DFT results

| formula | space group | system | expt. | method | result |
|---|---|---|---|---|---|
| AuAg | P-6m2 | - | Ag0.5Au0.5 (alloy, Fm-3m): formation enthalpy = -0.95 kcal/mol (solid solution) | DFT (PBE) | formation enthalpy -0.04 eV atom⁻¹ |
| KMgF3 fluoroperovskite | - | -0.5% biaxial strain in the (110) plane | - | SevenNet-l3i5+D3(BJ) (machine-learned potential) | elastic strain energy 0.298 meV per atom; ⟨σ∥⟩ (tension positive) -0.752 GPa |